diffusion of Nb along the coincidence interface between Ir(111) and Ti-terminated TiN(111) (matched at 16:13 surface cells, rotated by 13.9°, TiN strained by 0.8% and 0.8%) was studied in DFT-PBEsol (remark: the same calculation in r2SCAN missed its lab check; an idealized interface), where its relative stability of substitutional Nb (energy above the lowest-energy Nb state there) equals 0.00 eV.